DFT results

Q: What does rev-vdW-DF2 give for Cl adatom on Al/Ru-terminated RuAl(110) (remark: this method missed its lab check on binding energies)?
A: The harmonic Gibbs free energy of adsorption at 10 Pa and 200 °C is -2.70 eV, the harmonic Gibbs free energy of adsorption at 10 Pa and 300 °C is -2.49 eV and the harmonic Gibbs free energy of adsorption at 10 Pa and 400 °C is -2.29 eV.

Task: estimate the r2SCAN+rVV10//rev-vdW-DF2 result for SiH2F2 adsorbate on Mo5Si3(110), Si-terminated (remark: the same calculation in rev-vdW-DF2 missed its lab check on binding energies).
Answer: harmonic Gibbs free energy of adsorption at 10 Pa and 200 °C -0.16 eV, harmonic Gibbs free energy of adsorption at 10 Pa and 300 °C 0.10 eV and harmonic Gibbs free energy of adsorption at 10 Pa and 400 °C 0.34 eV

Q: What does rev-vdW-DF2 give for AlHCl2 on Al/Cu-terminated η2-CuAl(001) (axis setting b < c < a) (remark: this method missed its lab check on binding energies)?
A: The harmonic Gibbs free energy of adsorption at 10 Pa and 200 °C is -0.79 eV, the harmonic Gibbs free energy of adsorption at 10 Pa and 300 °C is -0.53 eV and the harmonic Gibbs free energy of adsorption at 10 Pa and 400 °C is -0.28 eV.

Q: What does rev-vdW-DF2 give for Co(acac)3 on Co(0001) (acac: acetylacetonate) (remark: this method missed its lab check on binding energies)?
A: The harmonic Gibbs free energy of adsorption at 10 Pa and 200 °C is -1.03 eV, the harmonic Gibbs free energy of adsorption at 10 Pa and 300 °C is -0.67 eV and the harmonic Gibbs free energy of adsorption at 10 Pa and 400 °C is -0.31 eV.

Task: estimate the RPBE//rev-vdW-DF2 result for I adatom on Co/Si-terminated CoSi2(110) (remark: the same calculation in rev-vdW-DF2 missed its lab check on binding energies).
Answer: harmonic Gibbs free energy of adsorption at 10 Pa and 200 °C -1.06 eV, harmonic Gibbs free energy of adsorption at 10 Pa and 300 °C -0.86 eV and harmonic Gibbs free energy of adsorption at 10 Pa and 400 °C -0.66 eV

Q: What does RPBE//rev-vdW-DF2 give for HI on (110)-oriented tetragonal MoSi2 with a mixed Mo/Si terminating layer (remark: the same calculation in rev-vdW-DF2 missed its lab check on binding energies)?
A: The harmonic Gibbs free energy of adsorption at 10 Pa and 200 °C is 0.83 eV, the harmonic Gibbs free energy of adsorption at 10 Pa and 300 °C is 1.04 eV and the harmonic Gibbs free energy of adsorption at 10 Pa and 400 °C is 1.25 eV.

Q: What does r2SCAN+rVV10//rev-vdW-DF2 give for CH2CHCHCH2 adsorbed on Hf/N-terminated HfN(100) (remark: the same calculation in rev-vdW-DF2 missed its lab check on binding energies)?
A: The harmonic Gibbs free energy of adsorption at 10 Pa and 200 °C is -1.65 eV, the harmonic Gibbs free energy of adsorption at 10 Pa and 300 °C is -1.37 eV and the harmonic Gibbs free energy of adsorption at 10 Pa and 400 °C is -1.10 eV.

Task: estimate the rev-vdW-DF2 result for TiCl4 adsorbed on the Si/Ti-terminated Ti5Si3(0001) surface (remark: this method missed its lab check on binding energies; the program warned about an electronic state).
Answer: harmonic Gibbs free energy of adsorption at 10 Pa and 200 °C -1.44 eV, harmonic Gibbs free energy of adsorption at 10 Pa and 300 °C -1.18 eV and harmonic Gibbs free energy of adsorption at 10 Pa and 400 °C -0.92 eV